DFT results

Ni2Sn2Sr (P4/nmm) / r2SCAN+rVV10 / magnetic moment per atom: 0.00 Bohr magnetons per atom